First-principles data

* α-cristobalite SiO2(101) with a single-silanol density of 4.9 nm⁻², band of the rock of CH3 bonded to Si (mixed with the antisymmetric Si-C stretch of CH3 bonded to Si; the 2nd highest in wavenumber of 3 such; 2 modes per cell) at the reacting site before the step O-SiMe3* + AlCl3 → O-AlCl2* + SiMe3Cl (earlier: SiMe3(NMe2) binds at O-H and loses NMe2 as HNMe2), A_cell = 1.6 nm²: r²SCAN+rVV10 share of the named motion in the band 57 %